Computed values

compound, system, method, remark, "reaction energy with the products still adsorbed, referenced to the separated reactants [eV]"
clean Ru(0001) surface, "reaction RuO4 → RuO4* (between the inhibitors) at a full inhibitor layer of CF3COOH (bound by CF3COOH → C2O2F3* + ½ H2; 6.3 per nm²), less one molecule per cell,, 1.57 nm² cell", r2SCAN+rVV10, "not checked against measurements; the inhibitors move aside, over an unknown barrier", -4.55
bare Mo(110), "reaction MoO2Cl2 → MoO2Cl* + Cl* at a full inhibitor layer of chlorotrimethylsilane (bound by SiMe3Cl → SiC3H9* + Cl*; 2.0 per nm²), 1.54 nm² cell", optB88-vdW//r2SCAN+rVV10, "not checked against measurements; the inhibitors move aside, over an unknown barrier", -3.93